DFT results

compound	symmetry	case	functional	remark	result
ZnMg3Ca	No. 107	-	LAK	doubtful: it includes the strain energy of another functional's geometry	energy of formation -0.03 eV/atom
Ba2Au2SnSbGe4	Amm2	-	PET-OMat-S (machine-learned potential)	without LO-TO splitting	top optical phonon 171 cm-1
LiBaScSb2	I-4m2	-	MACE-MPA-0 (machine-learned potential)	-	volume 30.4 Å³/atom
Y3MgN	No. 221	-	optB86b-vdW	-	energy of formation -0.83 eV/atom
Ba8SbAs3	No. 38	-	GAM	-	volume 42.8 Å³/atom
ScO2	No. 12	uniaxial strain ε = +1.5% along [100]	HSE	-	lowest optical phonon at the zone centre (negative if imaginary) 203.6 cm⁻¹
TiNbCN	No. 160	-	LDA	-	density of states within about 0.2 eV of the Fermi level 0.330 states/eV per atom; mean Fermi velocity 6.584 10⁵ m/s
MgSr4Te5	No. 139	-	GGA-PBEsol	-	hole mass (harmonic mean over directions) 0.348 m_e; shear modulus (Hill average) 22.16 GPa; Young's modulus (Hill average) 55.39 GPa; elastic constant C11 64.18 GPa; elastic constant C12 32.60 GPa
TaMo3Ru4Au4	Imm2	-	vdW-DF-C09	doubtful: it includes the strain energy of another functional's geometry	energy of formation 0.15 eV/atom
Cu2NiLa	No. 160	-	HSEsol	-	theoretical band gap 0.00 eV
Sc2SbP	No. 194	-	HSE	-	lowest optical phonon at the zone centre (negative if imaginary) 79.95 cm⁻¹
RuLaAsO	No. 129	-	GGA-PBEsol	-	theoretical band gap 0.00 eV
Hf2CS	No. 160	-	r²SCAN	-	energy of formation -1.51 eV/atom
Al7GaN4P4	No. 160	-	PET-OMAD-S (machine-learned potential)	-	energy of formation -0.66 eV/atom
TiHfCN	No. 160	in the VTiCN lattice	HSE	-	density of states within about 0.2 eV of the Fermi level 0.188 states/eV per atom; mean Fermi velocity 9.744 10⁵ m/s
W2InCsO8	No. 164	-1% (10-10) biaxial strain	GGA-PBEsol	-	static permittivity 6.0